Calculated properties

PBEsol run on CuSnAs2 (space group #122) finished: average DOS within approximately ±0.4 eV of the Fermi level = 0.446 states/eV per atom, Voigt–Reuss–Hill shear modulus = 13.25 GPa, isotropic Young's modulus in the Voigt–Reuss–Hill (VRH) scheme = 37.37 GPa, single-crystal elastic constant C11 = 76.21 GPa, single-crystal elastic constant C12 = 67.75 GPa, single-crystal elastic constant C13 = 62.84 GPa